First-principles data

BaO$_{3}$Zr [I4/mcm, No. 140], valence-band holes
functional: r2SCAN + spin-orbit coupling
(PF/τ)_max (300 K): 35 ×10¹⁰ W/(m K² s)
(PF/τ)_max (600 K): 66 ×10¹⁰ W/(m K² s)
(PF/τ)_max (900 K): 84 ×10¹⁰ W/(m K² s)